First-principles data

With r2SCANh, we obtain for Au2CdSiS3Se (Cm) an E_onset (α = 10 μm⁻¹) of 3.171 eV, a power reflection coefficient at 589 nm of 23.50 %, a real part of the complex refractive index at 589 nm of 2.881, an extinction coefficient κ (λ = 589 nm) of 0.037, a real part of the complex refractive index at 193 nm of 2.160 and an extinction coefficient κ (λ = 193 nm) of 1.586.

Calculations on CsCN5O2 (Cc) with DFT-r2SCAN (remark: doubtful) yield a directional harmonic mean hole mass ⟨1/mh*⟩⁻¹ of 8.276 mₑ.